Crystal & Space group & Theory & Lattice constant a [Å] & Lattice constant c [Å] & Density [g/cm³] & Mean distance to the nearest neighbour [Å] \\
\hline
Ba₃FeN₃ & P6₃/m & GGA-PBEsol & 7.961 & 5.577 & 5.531 & 2.188 \\